[DFT (r2SCAN)] Ni₇Cu₄Zn (space group P6₃): compression modulus = 181 GPa
[DFT (r2SCAN)] YMg₁₅ (space group P3m1): compression modulus = 39 GPa
[DFT (r2SCAN)] Li₇CuF₈ (space group Fm3̄m): compression modulus = 78 GPa
[DFT (r2SCAN)] Co8Se3S13 (space group Pm): compression modulus = 114 GPa
[DFT (r2SCAN)] Mo₂Os₂Ir₅Pt (space group C2/m): compression modulus = 364 GPa
[DFT (r2SCAN)] In₂TeS (space group R3m): compression modulus = 19 GPa
[DFT (PBEsol)] ZrFeSi (space group Pnma): compression modulus = 185 GPa
[r2SCAN+rVV10] Pd3Pb3Bi4 (space group Fmmm): compression modulus = 72 GPa
[r2SCAN+rVV10] ditantalum silicide (space group I4/mcm): compression modulus = 233 GPa
[DFT (r2SCAN)] Li₄MgGa₂SnO₈ (space group C2/m): compression modulus = 131 GPa
[r2SCAN+rVV10] Pt2Se3S (space group P-3m1): compression modulus = 47 GPa
[DFT (r2SCAN)] TaPt₅Si (space group P4/mmm): compression modulus = 259 GPa
[DFT (r2SCAN)] ZnMnO₂ (space group Pna2₁): compression modulus = 135 GPa
[DFT (r2SCAN)] Fe2GaTe (space group P-62m): compression modulus = 45 GPa
[DFT (r2SCAN)] MnFe5Si4 (space group Cmcm): compression modulus = 162 GPa
[DFT (r2SCAN)] B2 nickel beryllide, spin-unpolarized: compression modulus = 199 GPa